{"compound": "an NbOI2-type monolayer of TaOI2", "system": "relaxed from a polar start", "method": "r²SCAN+rVV10", "remark": "not checked against measurements; it has no polar well", "Ta–O bond length at 6-coordinated Ta [Å]": 1.93, "smallest Ta-I separation for Ta atoms having 6 neighbors [Å]": 2.77, "largest Ta-I separation within the 6-atom coordination shell of Ta [Å]": 2.89}